| compound | case | theory | remark | quadrupole coupling C_Q of ¹⁷O [MHz] |
|---|---|---|---|---|
| amorphous InGaZnO4 (cooled at 270 K/ps) | O atom (bonded to 3 In and 1 Zn; 2.78 Å from the defect) at interstitial H (charge +1; as a hydroxyl; nearest metals In at 2.5 Å, Zn at 2.5 Å, Zn at 2.7 Å, Zn at 2.7 Å and In at 2.7 Å) | LAK on r²SCAN geometries | such values missed their lab check; a learned potential made the glass | 2.51 |